Simulation summary

WTiV2O8 (Cmmm), Ta substituting for V, 1 in 4
functional: DFT-r2SCAN
remark: doubtful
spin polarisation near the Fermi level: 73.32 %
net spin moment of the cell: 6 μB

Ta₃W₁₃ (#38)
functional: DFT-r2SCAN
lattice constant a: 6.375 Å
lattice constant b: 9.021 Å
lattice constant c: 9.029 Å

Na₃H₂I (#71), (0 1 0) surface plane, 9.4 Å film
functional: DFT-HSE06
calculated smallest direct gap: 4.643 eV

SrReO₃ (#12), (1 1 0) surface plane, 15.6 Å film
functional: DFT-PBEsol
electron affinity: 2.85 eV

Y₂H₂ClI₃ (#156), neutral Y-site vacancy (site 1 of 2), 32-atom cell
functional: rVV10
remark: doubtful: the moment doesn't fit the electron count, so bands are partly filled on this k-mesh
net spin moment of the cell: 2.449 μB
largest spin moment on one atom: 0.223 μB

MgLaCoAl₂ (#123), Cu substituting for Co, 1 in 8
functional: DFT-r2SCAN
substitution energy: 0.86 eV

ZrNiBi (Cmcm)
functional: OFR2
remark: doubtful: it includes the strain energy of another functional's geometry
formation energy: -0.42 eV/atom

titanium(II) sulfide (#194), P substituting for S, 1 in 18
functional: DFT-r2SCAN
lattice constant a: 3.275 Å
lattice constant c: 6.407 Å
mean distance from the doped site to its 6 nearest neighbours: 2.470 Å
change in volume per atom: 0.330 %

V₂Se₃ (#2), (0 0 1) surface plane, 7.8 Å film
functional: HSEsol
remark: not the ground state
largest spin moment on one atom: 2.199 μB

Y₅Ag (#123), (1 1 0) surface plane, 5.0 Å film
functional: DFT-PBEsol
surface energy: 0.99 J/m2

Mg₃MnO₄ (#139), (1 0 0) surface plane, 6.4 Å film
functional: BEEF-vdW
remark: not the ground state
electron affinity: 2.53 eV

Mg3S2Se (Cc)
functional: SCAN+rVV10
calculated band gap: 3.74 eV

Mg3ZrIr4 (P4/mmm), neutral Zr-on-Mg antisite (site 1 of 3), 32-atom cell, from the pure elements
functional: PET-MAD-S 1.6 (machine-learned potential)
formation energy: -2.00 eV

NiSn₂ (#225), neutral Ni-site vacancy, 24-atom cell
functional: rev-vdW-DF2
remark: doubtful
density of states within about 0.4 eV of the Fermi level: 0.399 states/eV per atom

L10 AuCu (P4/mmm)
functional: DFT-r2SCAN
density of states within about 0.4 eV of the Fermi level: 0.291 states/eV per atom

RbKNaReO4 (I-4)
functional: MACE-MPA-0 (machine-learned potential)
formation energy: -1.76 eV/atom